Calculated properties

Task: estimate the r2SCAN+D4 result for NaLi₂AgI₄ (I4̄2m, tetragonal).
Answer: hole effective mass (harmonic mean over directions) 1.083 m0

Q: What does vdW-DF3-opt2 give for K₂HfWO₆ (Fm3̄m, cubic) (remark: doubtful)?
A: The hole effective mass (harmonic mean over directions) is 1.548 m0.

Task: estimate the vdW-DF-C09 result for BaSr₂CaS₄ (Cmmm, orthorhombic).
Answer: hole effective mass (harmonic mean over directions) 0.495 m0 and formation energy referenced to the Cmmm phases of Sr₃CaS₄ and Ba₃CaS₄ -3.361 meV/atom

Task: estimate the optB86b-vdW result for RbMg₄Sb₃ (P4/mmm, tetragonal).
Answer: hole effective mass (harmonic mean over directions) 0.533 m0

Q: What does TASK give for KNa₂Cu₃P₂ (R3̄m, rhombohedral)?
A: The hole effective mass (harmonic mean over directions) is 0.357 m0.

Task: estimate the r2SCAN result for TiRhP (F4̄3m, cubic).
Answer: hole effective mass (harmonic mean over directions) 0.559 m0

Q: What does TASK give for InGa₃SbAs₃ (Pm, monoclinic)?
A: The hole effective mass (harmonic mean over directions) is 0.107 m0.

Q: What does r2SCAN give for SiCO₂Cl (C2/m, monoclinic) (remark: doubtful)?
A: The hole effective mass (harmonic mean over directions) is 2.057 m0.

Task: estimate the HISS result for Hg₂Cd₂S₃Te (R3m, rhombohedral) (remark: doubtful: the gap is so narrow that the bands may be inverted).
Answer: hole effective mass (harmonic mean over directions) 0.152 m0

Q: What does N12 give for CsScSe₂ (R3m, rhombohedral)?
A: The hole effective mass (harmonic mean over directions) is 0.445 m0.

Q: What does r2SCAN give for ScGaAl₃N₅ (Imm2, orthorhombic) (remark: doubtful)?
A: The hole effective mass (harmonic mean over directions) is 1.005 m0.

Task: estimate the WC result for Sr₃STe₂ (I4/mmm, tetragonal).
Answer: hole effective mass (harmonic mean over directions) 0.356 m0

Q: What does TASK give for NaAuF₂ (P6₃/mmc, hexagonal)?
A: The hole effective mass (harmonic mean over directions) is 1.523 m0 and the median energy of optical transitions is 5.798 eV.

Q: What does MS1 give for CaSc2TiO6 (R-3) (remark: doubtful)?
A: The hole effective mass (harmonic mean over directions) is 1.175 m0.

Task: estimate the r2SCAN result for Ag₂TiCl₆ (R3̄, rhombohedral).
Answer: hole effective mass (harmonic mean over directions) 2.043 m0

Q: What does vdW-DF-cx give for Ba4PBiO (I4mm)?
A: The hole effective mass (harmonic mean over directions) is 0.243 m0, the isotropic shear modulus μ (Hill approximation) is 18.55 GPa, the Young's modulus E in the Hill approximation is 48.12 GPa, the elastic tensor component C11 is 64.39 GPa and the elastic tensor component C12 is 32.10 GPa.

Task: estimate the vdW-DF-C09 result for YSbO3 (R3m).
Answer: hole effective mass (harmonic mean over directions) 2.071 m0

Q: What does mTASK give for TiSn₂S₅Se (P3m1, trigonal)?
A: The hole effective mass (harmonic mean over directions) is 0.270 m0.

Q: What does AM05 give for MgIn₂Se₂Te₂ (C2, monoclinic)?
A: The hole effective mass (harmonic mean over directions) is 0.261 m0.

Task: estimate the PBEsol result for Pb5SnTe6 (C2/m).
Answer: hole effective mass (harmonic mean over directions) 0.092 m0, isotropic shear modulus μ (Hill approximation) 27.75 GPa, Young's modulus E in the Hill approximation 69.04 GPa, Hill-averaged Poisson ratio 0.244 and longitudinal wave velocity of the polycrystalline aggregate 3.193 km/s

Q: What does r2SCAN give for SrSn₄Se₅ (Immm, orthorhombic)?
A: The hole effective mass (harmonic mean over directions) is 0.101 m0.

Task: estimate the SOGGA11 result for ZnTlInSnP4 (I-4) (remark: doubtful: the gap is so narrow that the bands may be inverted).
Answer: hole effective mass (harmonic mean over directions) 0.063 m0

Task: estimate the SCAN+rVV10 result for Sr₃CaSe₄ (Cmmm, orthorhombic).
Answer: hole effective mass (harmonic mean over directions) 0.446 m0

Q: What does r2SCAN give for KNa₃S₂ (P4̄m2, tetragonal) (remark: doubtful)?
A: The hole effective mass (harmonic mean over directions) is 4.619 m0.